formula; symmetry; case; theory; remark; result
HfO2; Pca21; C on O's site next to Y on Hf's site, charge 0, spin 1/2, on the O site with 4 Hf at a mean 2.18 Å, about C1 symmetry, nucleus: Hf with 6 O at 2.06 to 2.24 Å and 1 C at 2.38 Å, 2.38 Å from the atom with the most spin; HSE06; the electron may be partly the host's own; "N↑ − N↓ in the atom's Voronoi cell 0.053 electrons; s-projected spin magnetization within the atom's PAW sphere 0.002 electrons; p contribution to the site's PAW-sphere spin magnetisation 0.004 electrons; d-orbital spin population in the atom's PAW sphere 0.039 electrons"
4H-silicon carbide; P6_3mc; vanadium-on-silicon substitution adjacent to a beryllium-on-silicon substitution, 4H polytype, charge -2, spin 1/2, on the hexagonal site of Si and the quasi-cubic site of Si, about Cs symmetry, nucleus: Si with 4 C at 1.85 to 1.89 Å, 3.15 Å from the atom with the most spin, mean of 2 alike; PBEsol on HSE06 geometries; -; N↑ − N↓ in the atom's Voronoi cell 0.008 electrons
diamond cubic silicon; -; Li_i–Pt_Si, charge 0, spin 1/2, about C1 symmetry, nucleus: Si with 1 Pt at 2.34 Å, 3 Si at 2.37 to 2.38 Å and 1 Li at 2.66 Å, 2.34 Å from the atom with the most spin; HSE06; the ground state is unsure; "N↑ − N↓ in the atom's Voronoi cell 0.006 electrons; s-projected spin magnetization within the atom's PAW sphere -0.003 electrons; p contribution to the site's PAW-sphere spin magnetisation -0.007 electrons; d-orbital spin population in the atom's PAW sphere 0.005 electrons"
HZO; Pc; W_Hf–La_Hf, polar orthorhombic phase, Hf and Zr in alternate (001) planes, charge -2, spin 3/2, about C1 symmetry, nucleus: Zr with 7 O at 2.08 to 2.22 Å, 3.43 Å from the atom with the most spin; DD-PBE0 on HSE06 geometries; -; N↑ − N↓ in the atom's Voronoi cell 0.010 electrons
C; Fd-3m; Co on C's site, charge 0, spin 1/2, about C2v symmetry, nucleus: C with 4 C at 1.51 to 1.55 Å, 2.62 Å from the atom with the most spin, mean of 4 alike; r²SCAN on HSE06 geometries; -; N↑ − N↓ in the atom's Voronoi cell 0.013 electrons
diamond-cubic germanium; Fd-3m; Ag_Ge, at the measured lattice, charge -2, spin 1/2, about Cs symmetry, nucleus: Ge with 4 Ge at 2.45 to 2.46 Å, 4.01 Å from the atom with the most spin, mean of 2 alike; HSE06; "probably depends on the cell's size; sensitive to the k-mesh"; "N↑ − N↓ in the atom's Voronoi cell 0.033 electrons; s-projected spin magnetization within the atom's PAW sphere 0.003 electrons; p contribution to the site's PAW-sphere spin magnetisation 0.018 electrons; d-orbital spin population in the atom's PAW sphere 0.001 electrons"